PBEsol run on CsCl-type NiAl(110) / Al-terminated θ-CuAl2(110) junction, ordered bottom → top, 7:4 lateral supercell, strained ≤2.6%, close-packed directions in parallel (remark: the same calculation in r2SCAN missed its lab check; an idealized interface; a lower structure may exist) finished: work of adhesion (WoA) at the bottom NiAl/top CuAl2 interface = 2.51 J m⁻²
harmonic transition-state theory on optB88-vdW//rev-vdW-DF2 run on O2_ad → 2 O_ad step on the Si-terminated IrSi(011) slab (bulk cell with b < a < c) (remark: the same calculation in rev-vdW-DF2 missed its lab check on barriers; it probably has a faster way to split) finished: log10(kf/s⁻¹) at 200 °C = 13.0, log10(kf/s⁻¹) at 300 °C = 13.1, log10(kf/s⁻¹) at 400 °C = 13.1, log10 of the reverse reaction rate per site in s⁻¹ at unit coverages and 300 °C = -6.7, log10 of the reactive sticking coefficient at 300 °C = 0.0
B2GP-PLYP-D3(BJ)//ωB97X-D3(BJ) run on gas-phase dissociation InCl(NEt2) → InCl + NEt2 (remark: not checked against measurements) finished: bond dissociation energy D_0 = 0.58 eV
optB88-vdW on rev-vdW-DF2 geometries run on hydrogen-terminated silicon (111) surface with a single hydrogen atom on every outermost silicon atom, ordered monolayer of the alkene C12H7F17 (Si-H* + R-CH=CH2 → Si-CH2CH2R*, R = 1H,1H,2H,2H-perfluorodecyl), surface density 2.61 molecules per nm², 1 in each cell (remark: this kind of calculation missed its lab check; such changes were mostly too negative) finished: coating-induced vacuum level shift without band bending = 0.53 eV
r2SCAN-D4//ωB97X-D3(BJ) run on gas-phase dissociative electron attachment e⁻ + RhCp(SMe2) → Rh(SMe2) + Cp⁻ (remark: not checked against measurements; a ground state's spin is unsure) finished: reaction threshold energy from thermochemistry at 0 K = 1.57 eV
PBEsol ΔSCF on r2SCAN+rVV10 geometries run on gaseous hexane, C atom (bonded to 3 H and C; one of 2 alike), isolated molecule finished: C 1s binding energy (referenced to the vacuum level, calibrated to one measured line) = 290.46 eV, C 1s BE shift from C with 4 bonded H neighbors in CH4 vapor = -0.38 eV
r2SCAN run on amorphous InGaZnO4 of low density (5.53 g/cm³), O atom (neighbours Ga at 1.83 Å (which has 4 O), Zn at 1.93 Å (4 O), Zn at 1.94 Å (4 O); 2.43 Å from the defect) at interstitial H (charge -1; as H on metal; nearest metals Ga at 1.6 Å, In at 2.5 Å, In at 2.5 Å, Zn at 2.6 Å and Ga at 2.6 Å) (remark: not checked against measurements; a learned potential made the glass; usually not the lowest form at this charge; without the cell's charged background, about 0.2 eV higher per unit of positive charge; with the core hole its sign may differ) finished: initial-state oxygen 1s core-electron binding energy minus its mean value in the film without defects = -0.70 eV, initial-state O 1s core-level binding energy shift relative to the same atom in the defect-free structure = -1.33 eV
HSE06 run on wurtzite AlN (space group P63mc), C on Al's site, charge 0, spin 1/2, about Cs symmetry, nucleus: Al with 4 N at 1.87 to 1.94 Å, 2.76 Å from the atom with the most spin, mean of 2 alike (remark: the sign means little, as η is near 1) finished: ²⁷Al quadrupolar coupling constant = -3.99 MHz, quadrupolar asymmetry parameter ηQ = 0.93
RPBE//rev-vdW-DF2 run on the reaction cyclo[C(CH2CH2)CHCHCHCH]* → cyclo[C(CHCH2)CHCHCHCH]* + H* on Mo(110) (remark: not checked against measurements) finished: reaction energy with each species adsorbed separately = -0.80 eV
transition-state theory on rev-vdW-DF2//r2SCAN+rVV10 run on amorphous HfO2 surface bearing 6.7 OH groups per nm², tetrakis(dimethylamido)hafnium adsorbed on a full inhibitor layer of trichloro(propyl)silane (bound by Si(nPr)Cl3 + H* → SiC3H7Cl2* + HCl; 2.5 per nm²), supercell area of 1.19 nm² (remark: not checked against measurements; one patch of a glass that a learned potential made; with estimated vibrations) finished: Arrhenius activation energy of molecular desorption at 250 °C = 0.65 eV, log10(k_des/s⁻¹) for molecular desorption at 150 °C = 11.4, log10(k_des/s⁻¹) for molecular desorption at 250 °C = 12.9
ωB97M-V//r2SCAN+rVV10 run on In2O3(111) (bixbyite, Ia-3, fluorinated surface, 3.4 F/nm²), ligand transfer F* + HCl → Cl* + HF, which hands Cl to a top In atom (originally bonded to 3 O and 3 F), cell area 1.78 nm² (remark: not checked against measurements) finished: adsorption energy of the unreacted molecule (negative = exothermic) = -0.20 eV, ΔE_rxn (separated reactants → separated products) = -0.43 eV, reaction energy before product desorption, relative to the separated reactants = -1.43 eV, ΔE_des of the gaseous product = 1.00 eV
r2SCAN run on alpha-quartz SiO2 (space group P3221), F on O's site next to Hf on Si's site, charge +1 (remark: such values missed their lab check) finished: O 1s XPS binding energy shift from the pristine host (initial-state approximation, one atom 3.4 Å away from the defect center) = 0.63 eV, O 1s XPS binding energy shift from the pristine host (initial-state approximation, one atom 3.7 Å away from the defect center) = 2.35 eV, O 1s BE shift vs. the defect-free crystal in the initial-state approximation (single atom 3.8 Å from the defect centre, 3rd highest in value of 3 environments at this distance) = 0.62 eV, initial-state O 1s core-level binding energy shift relative to the pristine crystal for an atom 3.8 Å from the defect center (2nd highest value among 3 inequivalent site types at that distance) = 1.28 eV, initial-state O 1s BE shift vs. pristine bulk (one atom at 3.8 Å from the defect center, highest-valued of 3 distinct environments there) = 2.18 eV, initial-state O 1s ΔBE referenced to the defect-free host (1 atom, distance to defect center 4.2 Å, algebraic minimum over 2 nonequivalent sites at that distance) = 0.45 eV
PBE0-D3(BJ)//ωB97X-D3(BJ) run on homogeneous gas-phase silylation step MoO2F2 + Si2H6 → MoO2(SiH3)F + SiH3F (remark: not checked against measurements) finished: enthalpy barrier at 298 K with respect to the free reactants on the singlet potential energy surface = 118.1 kJ mol⁻¹
LAK + Boltzmann transport with a constant relaxation time run on Sc2Au2Sn (space group P4/mbm, No. 127), r2SCAN lattice parameters and atomic positions (remark: the same calculation in r2SCAN missed its lab check on Hall coefficients for a constant mean free path; so anisotropic that a polycrystal's value can lie far from the mean) finished: initial slope dρ_H/dB of the ordinary Hall resistivity for B ∥ a at 295 K (negative if electron-like) = -1.25 ×10⁻¹⁰ m³/C, low-field ordinary Hall coefficient RH at 295 K for B ∥ c = 4.35 ×10⁻¹⁰ m³/C, orientation-averaged normal Hall coefficient at 295 K (low field, negative for n-type conduction) = 0.613 ×10⁻¹⁰ m³/C
r2SCAN-D4/SMD//B3LYP-D4 run on attack of water on silicon (modeled by the Si(SiH3)3-H cluster), aided by H3PO4(aq), with rupture of the Si–H bond, adduct-free direct pathway, 1 M etchant, 3 added explicit waters (remark: this method missed its lab check; the change with temperature is unreliable) finished: decadic logarithm of the Eyring–Polanyi rate per bond in s⁻¹ at 80 °C with etchant at 1 mol dm⁻³ = -8.5, decadic logarithm of the Eyring–Polanyi rate per bond in s⁻¹ at 160 °C with etchant at 1 mol dm⁻³ = -6.5
PBE0-D3(BJ)//ωB97X-D3(BJ) run on gas-phase ion-pair formation e⁻ + Hf(NH2)3(NMe2) → Hf(NH2)2(NMe2)⁺ + NH2⁻ + e⁻ (remark: not checked against measurements) finished: reaction threshold energy from thermochemistry at 0 K = 9.46 eV
ωB97X-D3(BJ) run on gaseous GeCl3(OAc)⁺, doublet, cation of: (acetato)trichlorogermane finished: net Hirshfeld charge on the Ge atom = 0.54 e, lowest Hirshfeld partial charge on any Cl atom = 0.01 e, maximum Hirshfeld atomic charge q_max(Cl) = 0.06 e, Hirshfeld charge on the acetato ligand = 0.39 e, Hirshfeld spin population on the Ge atom = 0.01, minimum Cl atomic spin population (Hirshfeld) = 0.00
a mean-field microkinetic model on rev-vdW-DF2 (worse than guessing on published processes) run on Ru deposition on an Ru(0001) substrate by thermal ALD with sequential exposures to RuO4 and then HCHO, doses: 10 Pa for 2 s then 100 Pa for 10 s, with 5 s purges (remark: this model missed its lab check; rests on which adsorbates are assumed to crowd each other; the precursor may go on decomposing, so the real window may end far lower; the film may be impure) finished: onset temperature of the ALD window in a scan from 50 to 400 °C = 100 °C, upper bound of the ALD temperature window, 50–400 °C scan = 400 °C
CCSD(T)//ωB97X-D3(BJ) run on gas-phase dissociative electron attachment e⁻ + SiF3(OMe) → SiF2(OMe) + F⁻ (remark: not checked against measurements) finished: reaction threshold energy from thermochemistry at 0 K = 3.76 eV
ωB97X-D3(BJ) run on gaseous SiH3(SiMe3)⁺, doublet, cation of: (trimethylsilyl)silane finished: zero-point energy EZP = 3.665 eV
optB88-vdW//rev-vdW-DF2 run on adsorbed F atom on NiAl(110) with mixed Al–Ni termination (remark: the same calculation in rev-vdW-DF2 missed its lab check on binding energies) finished: harmonic-oscillator adsorption free energy at 10 Pa, 200 °C = -3.95 eV, harmonic-oscillator adsorption free energy at 10 Pa, 300 °C = -3.76 eV, harmonic-oscillator adsorption free energy at 10 Pa, 400 °C = -3.56 eV
ωB97X-D3(BJ) run on gaseous Hhfac, name: hexafluoroacetylacetone (enol) finished: Hirshfeld atomic charge of each F = -0.07 e, q_min (Hirshfeld, one C atom without attached H) = 0.09 e, highest Hirshfeld charge among C atoms not bonded to H = 0.24 e, Hirshfeld group charge of OH = 0.02 e, Hirshfeld group charge of CH = -0.05 e, q_Hirshfeld of the O atom not bonded to H = -0.21 e
HSE06 on r2SCAN geometries run on non-crystalline In–Ga–Zn oxide with [In]:[Ga]:[Zn] = 3:1:1, metal atom (of those within 4 Å) whose 1s level changes most at an O vacancy (charge +2) (remark: such values missed their lab check, which had only other elements; a learned potential made the glass; some sites aren't minima in HSE06; some sites include a lasting rearrangement of the glass) finished: mean magnitude of the ¹¹⁵In quadrupolar coupling constant C_Q over 10 sites where that atom is In = 318 MHz, minimum magnitude of the ¹¹⁵In quadrupolar coupling constant C_Q over 10 In sites = 124 MHz, max abs(C_Q) for ¹¹⁵In over 10 sites where that atom is In = 677 MHz, site-to-site variation in the absolute ¹¹⁵In quadrupole coupling constant C_Q (1σ, 10 indium sites) = 153 MHz, absolute value of C_Q(¹¹⁵In), averaged over the 3 sites with 4-fold oxygen coordination = 433 MHz, absolute value of C_Q(¹¹⁵In), averaged over the 7 sites with 5-fold oxygen coordination = 269 MHz
HSE06 (partly with r2SCAN force constants) + T-matrix and Boltzmann transport run on 3C-carborundum, substitutional germanium impurity at the carbon site, defect charge +2, spin moment 2 μB, concentration 1·10²⁰ cm⁻³, neglecting scattering by free electrons and holes (remark: the same calculation in r2SCAN missed its lab check on dopants that give free carriers; the defect's scattering is probably a little low; leaves out scattering by the defect's spin or reorientation; rough, as its electronic state depends on the k-points) finished: average inverse relaxation time for phonon-defect scattering at 2 THz = 0.83 ns⁻¹, average inverse relaxation time for phonon-defect scattering at 3 THz = 7.7 ns⁻¹, average inverse relaxation time for phonon-defect scattering at 4 THz = 160 ns⁻¹, average inverse relaxation time for phonon-defect scattering at 6 THz = 150 ns⁻¹, average inverse relaxation time for phonon-defect scattering at 8 THz = 180 ns⁻¹, average inverse relaxation time for phonon-defect scattering at 12 THz = 140 ns⁻¹